Calculated properties

Within r2SCAN+U, NaFeCr2O8 [C2/m, monoclinic] is found to have a mean Bader charge (Na) of 0.91 e, a mean Bader charge (Fe) of 2.03 e, a mean Bader charge (Cr) of 2.22 e and a mean Bader charge (O) of -0.92 e. Li4SeO5 [C2/c, monoclinic] was studied in GW (G₀W₀@r2SCAN), where its calculated band gap equals 6.28 eV. LiBaTiF6 [C2/c, monoclinic] was studied in r2SCAN+U shifted to the HSE06 gap, where its onset of direct absorption at 1 per μm equals 8.06 eV, its calculated onset above band gap equals 4.71 eV, its onset of direct absorption at 10 per μm equals 8.29 eV, its direct absorption at 589 nm equals 0.00 per μm and its efficiency of an ideal solar cell 0.5 μm thick by direct absorption equals 0.1 %. Within r2SCAN+rVV10 shifted to the HSE06 gap, C19H20O [Cmc21, orthorhombic] is found to have an onset of direct absorption at 1 per μm of 4.38 eV, a calculated onset above band gap of 0.00 eV, an onset of direct absorption at 10 per μm of 4.38 eV, a direct absorption at 589 nm of 0.00 per μm and an efficiency of an ideal solar cell 0.5 μm thick by direct absorption of 0.0 %. Within r²SCAN, Sr2RhCu3Sb4 [P-4m2, tetragonal] is found to have a nearest neighbours (Cu–Sb) of 2.58 Å, a nearest neighbours (Rh–Sb) of 2.65 Å and a nearest neighbours (Sr–Rh) of 3.41 Å. Within r2SCAN+SOC, YBi3O4Cl4 [Pmm2, orthorhombic] is found to have a valence spin splitting of 12 meV, a valence spin splitting coefficient α of 0.17 eV Å, a conduction spin splitting of 41 meV and a conduction spin splitting coefficient α of 0.62 eV Å. BaNiRhSn2 [I-4m2] was studied in r²SCAN, where its energy of formation equals -0.48 eV/atom. Within r²SCAN, HoZnAsO [P4/nmm] is found to have an electrons per atom (filled shells, As 4p) of 4.5, a band centre from the valence band top (filled shells, As 4p) of -2.80 eV, an electrons per atom (filled shells, O 2p) of 4.9 and a band centre from the valence band top (filled shells, O 2p) of -4.50 eV. Within r²SCAN, Y3PS6 [Cmc21, orthorhombic] is found to have a field gradient Vzz (P) of -9.29 ×10²¹ V/m² and a field gradient's asymmetry (P) of 0.16. Co3Mn5O16 [Cm, monoclinic] was studied in r2SCAN+U, where its energy above hull equals 99 meV/atom and its density equals 5.00 g/cm³. Cr3CoIr4 [I4/mmm, tetragonal] was studied in r²SCAN, where its states at the Fermi level per eV per atom of its element (Cr 3d) equals 0.62, its states at the Fermi level per eV per atom of its element (Co 3d) equals 0.98 and its states at the Fermi level per eV per atom of its element (Ir 5d) equals 0.60. Within r2SCAN+rVV10 shifted to the HSE06 gap, PtTeICl [P21/m, monoclinic] is found to have a refractive index at long wavelengths of 4.06, an electronic permittivity of 16.5, a refractive index at 589 nm of 5.10, a birefringence at long wavelengths of 0.897, a birefringence at 589 nm of 0.576 and an onset of direct absorption at 1 per μm of 1.16 eV. Cu2CoF6 [C2/m, monoclinic] was studied in r2SCAN+U, where its distance to the next valence band of its spin equals 0.00 eV. Within r²SCAN, YCoIn2 [Cmcm, orthorhombic] is found to have a field gradient Vzz (Y) of -4.65 ×10²¹ V/m², a field gradient's asymmetry (Y) of 0.89, a field gradient Vzz (Co) of 4.99 ×10²¹ V/m², a field gradient's asymmetry (Co) of 0.88, a quadrupole coupling size (Co) of 50.7 MHz and a highest NQR line (Co) of 9.94 MHz. Ga2GeCl8 [C2/m] was studied in r2SCAN+rVV10, where its mean Bader basin volume (Ga) equals 10.9 Å³, its mean Bader basin volume (Ge) equals 16.8 Å³ and its mean Bader basin volume (Cl) equals 31.9 Å³. Sr3Ta2O8 [R-3m, rhombohedral] was studied in r²SCAN, where its electron density of states mass equals 0.45 m_e, its effective density of conduction states at 300 K equals 7.5e+18 per cm³, its distance to the next conduction band equals 1.00 eV, its hole mass equals 3.1 m_e, its hole density of states mass equals 11 m_e and its effective density of valence states at 300 K equals 9.1e+20 per cm³. Within r²SCAN, Hf4NbPd3 [P4/mmm, tetragonal] is found to have a mean Bader basin volume (Hf) of 15.2 Å³, a mean Bader basin volume (Nb) of 21.0 Å³ and a mean Bader basin volume (Pd) of 22.1 Å³. PaC2 (protactinium dicarbide) [I4/mmm, tetragonal] was studied in r²SCAN, where its field gradient Vzz (C) equals -3.47 ×10²¹ V/m² and its field gradient's asymmetry (C) equals 0.00. Within HSE06, HfFeRuSn [F-43m] is found to have a calculated band gap of 0.35 eV. Within r²SCAN, MgCuIn2 [Cmcm, orthorhombic] is found to have an elastic constant (C11) of 101 GPa, an elastic constant (C12) of 37.9 GPa, an elastic constant (C13) of 54.9 GPa, an elastic constant (C22) of 119 GPa, an elastic constant (C23) of 48.8 GPa and an elastic constant (C33) of 98.0 GPa. Within r²SCAN, Y2Au5Zn5 [Pmmm] is found to have an elastic constant (C11) of 199 GPa, an elastic constant (C12) of 76.9 GPa, an elastic constant (C13) of 91.2 GPa, an elastic constant (C22) of 172 GPa, an elastic constant (C23) of 85.0 GPa and an elastic constant (C33) of 166 GPa. Within r²SCAN, PdAu5Zn8 [I-4, tetragonal] is found to have a nearest neighbours (Pd–Zn) of 2.58 Å and a nearest neighbours (Au–Zn) of 2.61 Å. Within r²SCAN, ErAg2In [Fm-3m, cubic] is found to have a unscreened plasma energy of free electrons of 5.04 eV, a lowest plasmon of 11.95 eV, a plasmonic quality −ε1/ε2 at 633 nm of 0.01, a sunlight absorbed by an opaque piece of 42 %, a daylight through a 10 nm film of 23 % and a mean interband ε2 from 800 to 2500 nm of 19. Zn3B7O13F boracite was studied in r²SCAN, where its mean Bader basin volume (Zn) equals 10.8 Å³, its mean Bader basin volume (B) equals 1.2 Å³, its mean Bader basin volume (O) equals 12.2 Å³ and its mean Bader basin volume (F) equals 16.1 Å³.